Zn2SSe (Pmn2_1) (under biaxial strain of +0.8% in the (010) plane) was studied in PBEsol, where its theoretical smallest direct gap equals 1.506 eV.